DFT results

Crystal	Symmetry	Case	Functional	Remark	Result
Se8Sn3Ti	P-3m1, #164	-	rev-vdW-DF2	-	theoretical density 5.690 g/cc; average nearest-neighbor distance ⟨dNN⟩ 2.698 Å; lattice constant a 3.791 Å; c-axis lattice parameter 24.29 Å; mean Ti-site bond distance (CN = 6) 2.616 Å
F6Li2W	P312, #149	-	MACE-MPA-0 (machine-learned potential)	doubtful: it relaxed to a cell whose proportions differ from the given one's by over 8%	frequency of the lowest Γ-point optical mode (negative values denote imaginary frequencies) 117.0 1/cm
MgPbSSe	R-3m, #166	-	hybrid DFT (HSE06)	-	lattice constant a 4.004 Å; c-axis lattice parameter 40.20 Å; theoretical density 6.116 g/cc; average nearest-neighbor distance ⟨dNN⟩ 2.808 Å
CuNi	C2, #5	-	SevenNet-0 (machine-learned potential)	-	formation enthalpy 0.0 eV atom⁻¹
Zn2Ga3AlIn2	Immm	-	DFT (LDA)	-	formation enthalpy 0.1 eV atom⁻¹
oxygen	Cmcm, #63	started as P-1	HSE06+D3(BJ)	doubtful: it relaxed to a cell whose proportions differ from the given one's by over 8%	volume per atom 13 Å3/atom
H6NiSr	R-3m, #166	-	hybrid DFT (HSE06)	-	theoretical smallest valence-to-conduction band gap at the same k-point 3.617 eV; median optical excitation energy 6.635 eV
AsHSr	R3m, #160	+1.5% biaxial strain in the (0001) plane	r²SCAN-L	-	lowest photon energy hν with α ≥ 10 μm⁻¹ 2.108 eV; optical reflectivity at a wavelength of 589 nm 30.34 %; real refractive index (589 nm) 3.384; extinction coefficient k at 589 nm 0.462; real refractive index (193 nm) 1.808; extinction coefficient k at 193 nm 1.805